surface reaction SiF₃N(CH₃)₂(a) → SiF₂N(CH₃)₂(a) + F(a) on the Si termination of hexagonal MoSi₂(101̄1); r²SCAN+rVV10//rev-vdW-DF2 (remark: not checked against measurements); reaction energy (each species adsorbed separately) -0.74 eV
a-SiO₂ (4.1 OH/nm²), reaction [C4H9O3P]H* + Hf(NMe2)4 → [C4H9O3P]Hf(NMe2)3* + HNMe2 (Hf(NMe2)4 = tetrakis(dimethylamido)hafnium) at a full inhibitor layer of butylphosphonic acid (bound by BuPO3H2 + OH* → PC4H10O3* + H2O; 3.4 per nm²), less one molecule per cell,, 1.45 nm² supercell; r²SCAN+rVV10 (remark: not checked against measurements; a chelated product may be lower; one patch of a glass that a learned potential made; the slab has a lower form); reaction energy (from the separated reactants to the adsorbed products) -3.06 eV; reaction energy (from the separated reactants to the separated products) -2.08 eV
Ru₂Si (Pnma, no. 62); RPBE (remark: not checked against measurements); Fermi surface area summed over both spins 24.2 Å⁻²; mean Fermi velocity 3.02 ×10⁵ m/s; density of states at the Fermi level 0.805 states/(eV atom)
neutral Ru atom interacting with a neutral Au atom in vacuum, in the lowest electronic state located; scalar-relativistic r²SCAN; energy of the next electron configuration found above the lowest (0.4 Å apart) 0.16 eV; energy of the next electron configuration found above the lowest (0.45 Å apart) 0.18 eV; energy of the next electron configuration found above the lowest (0.5 Å apart) 0.57 eV; energy of the next electron configuration found above the lowest (0.6 Å apart) 0.04 eV; energy of the next electron configuration found above the lowest (0.7 Å apart) 0.17 eV; energy of the next electron configuration found above the lowest (0.8 Å apart) 0.50 eV
amorphous indium gallium zinc oxide with an atomic ratio of In:Ga:Zn = 1:4:1, Ga atom (neighbours O at 1.82, 1.87 and 1.94 Å; H at 1.56 Å; nearest metal Zn at 3.02 Å; 1.56 Å from the defect) at an O vacancy holding two H (charge +2; as one H on metal and a hydroxyl; the missing O was bonded to 3 Ga; nearest metals Ga at 1.8 Å, Ga at 2.4 Å, Ga at 2.8 Å, Ga at 2.9 Å and Ga at 3.1 Å); r2SCAN (remark: not checked against measurements; a learned potential made the glass; without the cell's charged background, about 0.2 eV higher per unit of positive charge; with the core hole its sign may differ); initial-state Ga 1s binding-energy shift (relative to its element's mean in the defect-free film) 0.10 eV; initial-state Ga 1s binding-energy shift (relative to the same atom without the defect) -0.14 eV
a-GaZnO (Ga:Zn = 1:1), O atom (bonded to 2 Ga and 1 Zn; 2.59 Å from the defect) at interstitial H (charge -1; as H on metal; nearest metals Zn at 1.7 Å, Zn at 1.8 Å, Ga at 2.5 Å, Zn at 3.1 Å and Ga at 3.3 Å); r2SCAN (remark: such values missed their lab check; a learned potential made the glass; usually not the lowest form at this charge); quadrupole coupling C_Q of ¹⁷O 5.78 MHz; field-gradient asymmetry η 0.72
the reaction CH3CH2C(C)(O)CHCHC* → CH3CH2C(O)CHCHC* + C* on Rh(211); optB88-vdW//rev-vdW-DF2 (remark: the same calculation in rev-vdW-DF2 missed its lab check); activation barrier from the adsorbed reactant 0.85 eV
wurtzite GaN alloyed with Zn and Nb at 16.7% and 8.33% of the cation sites, respectively, 0 GPa, one Ga₃₆Zn₈Nb₄N₄₈ quasirandom supercell, spatially uniform +P to −P switching through P6_3/mmc; LDA (remark: the same calculation in r2SCAN+rVV10 missed its lab check; real films switch at far lower fields); intrinsic coercive field from the path's steepest slope (forward) 32.5 MV/cm; intrinsic coercive field from the path's steepest slope (backward) 31.3 MV/cm